Crystal  Symmetry  System  Functional  Result
InGaS2 (indium gallium sulfide)  C2/c, #15  -  DFT-r2SCAN  volume per atom 24.9 A^3/atom
LaNiGe3 (lanthanum nickel germanide)  I4mm, #107  (100) facet, film 8.7 angstroms in thickness  DFT-r2SCAN  average nearest-neighbor distance ⟨d_NN⟩ 2.504 Å; slab thickness between the outermost nuclei 6.725 Å; min. internuclear distance 2.256 Å